DFT results

With r2SCAN, we obtain for a bromine dopant on a sulfur site in tetragonal MnZn₂AgS₄ (space group I-42m) (on 1 of 16 sublattice sites) an average DOS within approximately ±0.4 eV of the Fermi level of 0.244 states/eV per atom, a degree of spin polarisation around EF of 98.22 %, a net magnetic moment of the simulation cell (spin only) of 17 μ_B and a largest on-site spin moment of 4.156 μ_B.